Simulation summary

r²SCAN predicts that the substitutional-interstitial Zn-H pair (Zn on the Cu site) in cubic Cu in Fm3̄m (separated by 3.99 Å, 1 host atom adjacent to both, 6 Cu around H, 108-site supercell) has a minimum H-Cu distance of 1.82 Å.